[transition-state theory on r²SCAN+rVV10] bare Ru(0001), reaction MoO2Br2 → MoO2Br* + Br*, 1.01 nm² cell, gas at 10 Pa (remark: this method missed its lab check on sticking probabilities; an upper limit; no saddle was found; the adsorbed molecule has a nearly broken bond): lg(r_net / s⁻¹) per site, competing pathways excluded, T = 150 °C = 4.2, lg(r_net / s⁻¹) per site, competing pathways excluded, T = 250 °C = 4.1, lg(r_net / s⁻¹) per site, competing pathways excluded, T = 350 °C = 4.1, lg(r_net / s⁻¹) per site, competing pathways excluded, T = 450 °C = 4.1
[transition-state theory on optB88-vdW//r²SCAN+rVV10] W (110), bare, reaction [S]* + Ta(NtBu)(NMe2)3 → NMe2* + [S]Ta(NtBu)(NMe2)2 (Ta(NtBu)(NMe2)3 = (tert-butylimido)tris(dimethylamido)tantalum) at a full inhibitor layer of butanethiol (bound by BuSH → C4H9* + S* + ½ H2; 2.7 per nm²), less one molecule per cell,, in-plane cell area 1.48 nm², pressure of the gas 10 Pa (remark: not checked against measurements; with estimated vibrations): lg(r_net / s⁻¹) per site, competing pathways excluded, T = 150 °C = -27.9, lg(r_net / s⁻¹) per site, competing pathways excluded, T = 250 °C = -22.2, lg(r_net / s⁻¹) per site, competing pathways excluded, T = 350 °C = -18.3
[transition-state theory on optB88-vdW//r²SCAN+rVV10] bare TiN(100) surface, reaction RuCp2 → C10H9Ru* + H* (by C-H scission, with the H going to the surface's N; RuCp2 = bis(cyclopentadienyl)ruthenium) at a full inhibitor layer of trimethoxy(propyl)silane (bound by Si(nPr)(OMe)3 → SiC5H13O2* + CH3O*; 1.7 per nm²), less one molecule per cell,, in-plane cell area 1.78 nm², pressure of the gas 10 Pa (remark: not checked against measurements; the product can fall back, so it assumes a further step that takes 1 s; with estimated vibrations): lg(r_net / s⁻¹) per site, competing pathways excluded, T = 150 °C = -10.0, lg(r_net / s⁻¹) per site, competing pathways excluded, T = 250 °C = -10.4, lg(r_net / s⁻¹) per site, competing pathways excluded, T = 350 °C = -10.6
[transition-state theory on rev-vdW-DF2//r²SCAN+rVV10] amorphous SiO2 with 4.1 OH per nm², reaction C6H12BO3* + H* → C6H13BO3 at a full inhibitor layer of pinacolborane (bound by HBpin + H* → BC6H12O2* + H2; 2.8 per nm²), 1.45 nm² cell (remark: r2SCAN+rVV10 missed its lab check on layers' densities and losses; one patch of a glass that a learned potential made; the loss may only thin the layer; the reference surface relaxed to a lower form; the slab has a lower form): lg(r_net / s⁻¹) per site, competing pathways excluded, T = 150 °C = -6.2, lg(r_net / s⁻¹) per site, competing pathways excluded, T = 250 °C = -2.6, lg(r_net / s⁻¹) per site, competing pathways excluded, T = 350 °C = -0.2, lg(r_net / s⁻¹) per site, competing pathways excluded, T = 450 °C = 1.5
[transition-state theory on r²SCAN+rVV10] a-HfO2 with an OH site density of 6.7 sites/nm², reaction O-H* + HfCp(NMe2)3 → O-Hf(C5H5)(NMe2)2* + HNMe2 (HfCp(NMe2)3 = (cyclopentadienyl)tris(dimethylamido)hafnium) at a full inhibitor layer of 3-hexyne (bound by hexyne + H* → C6H11*; 2.5 per nm²), in-plane cell area 1.19 nm², pressure of the gas 10 Pa (remark: not checked against measurements; a surface atom is drawn up, over an unknown barrier; an unconfirmed saddle; one patch of a glass that a learned potential made; with estimated vibrations): lg(r_net / s⁻¹) per site, competing pathways excluded, T = 150 °C = -23.8, lg(r_net / s⁻¹) per site, competing pathways excluded, T = 250 °C = -20.6, lg(r_net / s⁻¹) per site, competing pathways excluded, T = 350 °C = -18.4
[transition-state theory on optB88-vdW//r²SCAN+rVV10] hydroxylated monoclinic ZrO2(-111) with 4.5 bridging OH nm⁻², reaction C5H7O2* + H* → Hacac at a full inhibitor layer of acetylacetone (enol) (bound by Hacac + OH* → C5H7O2* + H2O; 3.0 per nm²), supercell area of 1.33 nm² (remark: r2SCAN+rVV10 missed its lab check on layers' densities and losses; a higher saddle may lie on the way; from a constrained structure, not a true saddle; the loss may only thin the layer; with estimated vibrations): lg(r_net / s⁻¹) per site, competing pathways excluded, T = 150 °C = -18.6, lg(r_net / s⁻¹) per site, competing pathways excluded, T = 250 °C = -12.5, lg(r_net / s⁻¹) per site, competing pathways excluded, T = 350 °C = -8.3, lg(r_net / s⁻¹) per site, competing pathways excluded, T = 450 °C = -5.3
[transition-state theory on HSE06-D3(BJ)//r²SCAN+rVV10] amorphous Si3N4 with 4.3 NH2 and 4.3 NH per nm², reaction APTES → SiC9H23NO3* (in which the surface's N-Si bond parts; APTES = (3-aminopropyl)triethoxysilane), 1.16 nm² cell, gas at 10 Pa (remark: r2SCAN+rVV10 missed its lab check on sticking probabilities; crowded by its periodic images; its edge-sharing tetrahedra may be unusually reactive; one patch of a glass that a learned potential made; other bonds change too; the product can fall back, so it assumes a further step that takes 1 s; the slab has a lower form; with estimated vibrations): lg(r_net / s⁻¹) per site, competing pathways excluded, T = 150 °C = -4.6, lg(r_net / s⁻¹) per site, competing pathways excluded, T = 250 °C = -4.1, lg(r_net / s⁻¹) per site, competing pathways excluded, T = 350 °C = -3.9, lg(r_net / s⁻¹) per site, competing pathways excluded, T = 450 °C = -5.0
[transition-state theory on rev-vdW-DF2//r²SCAN+rVV10] a-Al2O3 with an OH site density of 7.2 sites/nm², reaction Mo(CO)6 → Mo(CO)5* + CO at a full inhibitor layer of methanethiol (bound by MeSH + OH* → CH3S* + H2O; 4.5 per nm²), in-plane cell area 1.11 nm², pressure of the gas 10 Pa (remark: not checked against measurements; from a constrained structure, not a true saddle; one patch of a glass that a learned potential made; the slab has a lower form; with estimated vibrations): lg(r_net / s⁻¹) per site, competing pathways excluded, T = 150 °C = -27.2, lg(r_net / s⁻¹) per site, competing pathways excluded, T = 250 °C = -22.0, lg(r_net / s⁻¹) per site, competing pathways excluded, T = 350 °C = -18.4